[MS0] manganese diboride in #191: heat of formation = -0.29 eV per atom [experiment: formation enthalpy -94.2 kJ/mol (298 K)]
[HSE06] ZnNbVO6 in #8: minimum first-shell distance around O = 1.607 Å, distance from oxygen to the furthest atom in its first coordination sphere = 2.064 Å
[PET-OMat-S (machine-learned potential)] PdTe5 in #12, +1% (001) biaxial strain: volume = 29.7 Å³/atom
[r2SCAN] silver bifluoride in #194, +2.4% (0001) biaxial strain: E(ε) − E(0) = 0.958 meV atom⁻¹, mean in-plane stress (negative in compression) = 0.494 GPa
[r2SCAN] Ir2PdSi2 in P4/mbm, on the lattice of Co2PdSi2: mean nearest-neighbor separation = 2.352 Å, Ir-site bond length averaged over the 13 nearest neighbours = 2.578 Å
[r2SCAN] SnPtS4 in #13: electron effective mass = 0.46 m_e
[r2SCAN] wurtzite CdSe in P63mc, +2.25% shear strain between [0001] and [11-20]: hole effective mass (harmonic mean over directions) = 0.269 m_e, E(ε) − E(0) = 0.587 meV atom⁻¹, shearing stress = 0.289 GPa [experiment: unstrained CdSe (P63mc): hole mass 0.6 m_e (density-of-states)]
[HSE06] LiLaNiSi in #216: heat of formation = -0.46 eV per atom
[r2SCAN] Na8SF6 in #148: heat of formation = -2.52 eV per atom
[DD-RSH-CAM] Ca2MoSeO8 in I-4, +3.6% shear strain between [110] and [001]: calculated electronic band gap = 7.24 eV
[SOGGA] Ba2SnO2S2 in #11: calculated electronic band gap = 2.27 eV
[HSE06] Mn2C in #194: volume = 8.4 Å³/atom
[r2SCAN] ordered Mg0.25Hg0.75S in #12: heat of formation = -0.46 eV per atom
[MACE-MPA-0 (machine-learned potential)] Ag12Sn2BiPb in I4/mmm: heat of formation = 0.02 eV per atom
[PBEsol] Ba2TiSnO6 in #123, cell parameters taken from Ba2ZrSnO6: Hill shear modulus = 82.92 GPa, Hill Young's modulus EH = 199.7 GPa, elastic tensor component C11 = 202.9 GPa, elastic tensor component C12 = 64.99 GPa, elastic tensor component C13 = 65.97 GPa
[PBEsol] SnGaBO4 in #62: heat of formation = -2.01 eV per atom